We ran HSE06 on r2SCAN geometries on a Zn atom (bonded to 4 O; 3.07 Å from the defect) at an O vacancy (charge 0; the missing O was bonded to 1 In, 1 Ga and 1 Zn; nearest metals In at 1.6 Å, Ga at 1.6 Å, Zn at 2.7 Å, Zn at 3.1 Å and Ga at 3.4 Å) in InGaZnO₄ with an amorphous structure (remark: such values missed their lab check; a learned potential made the glass) and found that its C_Q (e²qQ/h) of ⁶⁷Zn is -26.8 MHz.